At the HSE06 on r2SCAN geometries level, InSb (F-43m) with Sc on 3.12% of the In sites (4.5×10²⁰ cm⁻³) (periodic array of neutral dopants, at the undoped r2SCAN+rVV10 lattice, no spin-orbit coupling) (remark: not checked against measurements) shows a M_rms·V_cell for dopant scattering of electrons (q = 0.83 Å⁻¹, states 0.74 eV from Ec) of 130 eV Å³.
At the harmonic transition-state theory on rev-vdW-DF2 level, MoI4* → MoI3* + I* on Mo(110) precovered with 10.7 Si/nm² (1.12 nm² cell) (remark: this method missed its lab check on clean surfaces' barriers; may be too fast, as any rise to the separated fragments isn't counted) shows a log₁₀ of the surface reaction probability per collision from the gas phase at 300 °C of 0.0.
At the r²SCAN level, the 4H polytype of SiC (P6₃mc) with magnesium substituted for 2.78% of its carbon atoms (1.3×10²¹ dopants per cm³) (periodic array of neutral dopants, site beside 4 Si (quasi-cubic), at the undoped r2SCAN lattice, site symmetry 1, no spin-orbit coupling) (remark: not checked against measurements; another form is close in energy, and other methods may prefer it; one dopant per cell can't show mixed charge states) shows a number of free carriers per dopant atom in the host bands of 0.00.
According to PBEsol on HSE06 geometries, a nickel dopant on an aluminum site in AlN (charge +1, spin 1, about C3v symmetry, nucleus: Al with 4 N at 1.89 Å, 5.03 Å from the atom with the most spin) (remark: may be spin-contaminated; the isotropic part lacks core polarization) has an isotropic hyperfine parameter a for ²⁷Al of -0.16 MHz and an axial part b of the aluminum-27 hyperfine interaction (A∥ = A_iso + 2b) of 0.11 MHz.